Calculated properties

When the strontium iron ruthenium oxide Sr6FeRu2O12 (space group #12) is calculated with r²SCAN+U, the average Bader volume of Sr is 16.5 Å³, the average Bader volume of Fe is 7.2 Å³, the average Bader volume of Ru is 9.8 Å³ and the average Bader volume of O is 13.7 Å³.